* fully oxygen-covered TiN(111), with the O adatoms extending the N sublattice and a third of them carrying H, surface Ti atom (bonded to 3 O and 3 N, and to C of the adsorbate; 0.9 Å below the adsorbate-free surface's top heavy atom) beside intact adsorbed CF2, coverage 1.08 per nm²: r2SCAN ΔSCF on r2SCAN+rVV10 geometries (remark: its lab check passed, but had no case like this; an idealized termination; its calibration, in a metal, may not carry over; at best metastable, as a reacted form is lower) BE(Ti 2p3/2) relative to the Fermi edge with single-line experimental calibration 454.96 eV